DFT results

r²SCAN+rVV10 gives CsCl-type SmRh(110)/rhombohedral MgAl2Se4(0001) (remark: this method failed a lab check: work of separation) a W_sep of 0.544 J m⁻².

r²SCAN+rVV10 gives cubic CuCl(110)/hexagonal AlN(11-20) a W_sep of 1.14 J m⁻², a closest atomic contact across the interface of 1.93 angstrom and an interfacial dipole of 0.686 eV.

r²SCAN+rVV10 gives P-421c Pd4S(001) on Fm-3m Cu(100) a W_sep of 3.60 J m⁻², a closest atomic contact across the interface of 2.45 angstrom and a contact potential difference of 0.143 eV.

r²SCAN+rVV10 gives R32 Ni3S2(01-12) on I41/amd NbBO4(100) (remark: this method failed a lab check: work of separation) a W_sep of 1.25 J m⁻².